Calculated properties

## cubic intermetallic Hf3MoZn2 [Fd-3m]
r2SCAN meta-GGA results
net moment: 0.00 μB/atom